First-principles data

We ran r2SCAN meta-GGA on a thin film exposing the (11-20) face of LiGaTe2 (lithium gallium telluride) (about 11 Å thick, orientation given in the ordered crystal's axes, with selenium in place of the outermost tellurium) and found that its electron affinity χ is 4.33 eV.

When the (100) NiTh surface (Pnma) (slab thickness = 20.8 Å) is calculated with r2SCAN meta-GGA, the mean nearest-neighbour distance is 2.766 Å, the height difference between the highest and lowest nuclei in the film is 19.91 Å and the minimum nearest-neighbour distance is 2.659 Å.

When the I_Se defect (next to 2 Ta and 1 Zr) in a sheet of HfSe6TaZr (sublattice concentration 1/18) is calculated with DFT (PBEsol), the cell length a is 3.628 Å, the b is 18.95 Å, the out-of-plane distance between the outermost atoms is 3.497 Å, the average distance from the dopant site to its 3 nearest neighbors is 2.976 Å and the relative variation of the area per atom is 1.016 %.

We ran PBE+D3(BJ) on the (110) AgBa2Sb surface (Fm-3m) (slab thickness = 11.8 Å) and found that its surface formation energy is 0.74 J/m^2.